Simulation summary

Crystal & Case & Method & Remark & Result \\
\hline
clean wurtzite ZnO(10-10) & surface Zn atom (bonded to 3 O, and to S of the adsorbate; 0.2 Å above the adsorbate-free surface's top heavy atom) beside reacted EtSH (split into C2H5S (on Zn) and H (on O)), coverage 0.75 per nm² & PBEsol ΔSCF on r²SCAN+rVV10 geometries & its lab check passed, but had no case like this; its calibration, in a metal, may not carry over; other products may be lower & core-level Zn 2p3/2 binding energy (from the vacuum level of the adsorbate-free surface, calibrated to one measured line) 1025.99 eV \\
clean Ag(111) & Zn atom (in C2H5Zn; bonded to C, and to 3 Ag of the surface) of the adsorbed product of the step ZnEt2 → ZnEt* + Et*, coverage 0.87 per nm² & PBEsol ΔSCF on r²SCAN+rVV10 geometries & its lab check passed, but had no case like this; its calibration, in a metal, may not carry over; the product may have lower forms & core-level Zn 2p3/2 binding energy (from the Fermi level, calibrated to one measured line) 1021.42 eV \\
β-Si3N4(10-10) (4.5 NH2/nm², 4.5 NH/nm²) & Zn atom (bonded to 2 C, and to N of the surface) of intact adsorbed ZnEt2, coverage 0.76 per nm² & PBEsol ΔSCF on r²SCAN+rVV10 geometries & its lab check passed, but had no case like this; its calibration, in a metal, may not carry over & core-level Zn 2p3/2 binding energy (from the vacuum level of the adsorbate-free surface, calibrated to one measured line) 1025.59 eV \\
SiO2(101) (α-cristobalite, single SiOH: 4.9 nm⁻²) & Zn atom (in CH2Zn; bonded to C, and to O of the surface) of the adsorbed product of the step O-ZnMe* + H → O-Zn(CH2)* + H2 (earlier: ZnMe2 binds at O-H and loses Me as CH4), coverage 0.61 per nm² & PBEsol ΔSCF on r²SCAN+rVV10 geometries & its lab check passed, but had no case like this; its calibration, in a metal, may not carry over; the product may have lower forms & core-level Zn 2p3/2 binding energy (from the vacuum level of the adsorbate-free surface, calibrated to one measured line) 1028.43 eV \\
(2×1)-reconstructed Si0.5Ge0.5(100) with each dimer atom capped by a single H & Zn atom (in CH3Zn; bonded to C, and to Ge of the surface) of reacted ZnMe2 (split into CH3Zn (on Ge) and CH3 (on Si)), coverage 0.82 per nm² & r²SCAN ΔSCF on r²SCAN+rVV10 geometries & its lab check passed, but had no case like this; one random arrangement of the alloy; its calibration, in a metal, may not carry over; other products may be lower & core-level Zn 2p3/2 binding energy (from the vacuum level of the adsorbate-free surface, calibrated to one measured line) 1027.30 eV \\
clean, distorted cubic TaN(100) surface & Zn atom (bonded to 2 C, and to N and 2 Ta of the surface) of intact adsorbed ZnEt2, coverage 0.65 per nm² & RPBE ΔSCF on r²SCAN+rVV10 geometries & its lab check passed, but had no case like this; the thin slab distorts; the surface is metastable, as it has a lower form; the slab is probably too thin, so it may be 0.4 eV off; its calibration, in a metal, may not carry over & core-level Zn 2p3/2 binding energy (from the Fermi level, calibrated to one measured line) 1022.38 eV \\